{"formula": "Sc4RuCo", "sg": "P4/mmm", "xc": "GGA-PBEsol", "a [Å]": 3.148, "length of lattice vector c [Å]": 11.40, "calculated density [g/cc]": 4.991, "mean nearest-neighbor separation [Å]": 2.687}
{"formula": "CaGeSe2", "sg": "Fd-3m", "xc": "mBJ", "hole effective mass (harmonic mean over directions) [m0]": 0.946}